r2SCAN run on Sr2Pt6AlB [R-3m] finished: worst-axis ρ0λ = 32.4 ×10⁻¹⁶ Ω m²